crystal; symmetry; case; functional; ΔE_sub [eV]
hexagonal Zr4ZnN3; #194; Mg_Zn defect, 1 out of 6; MACE-MPA-0 (machine-learned potential); 0.73